First-principles data

Formula; Theory; Remark; Relative enthalpy ΔH of the singlet TS in step 2 of 2 at 298 K (separated reactants as zero) [kJ/mol]
gas-phase ligand-exchange reaction PtCl2(CO)2 + GeH4 → PtHCl(CO)2 + GeH3Cl; r2SCAN-D4//ωB97X-D3(BJ); not checked against measurements; 94.8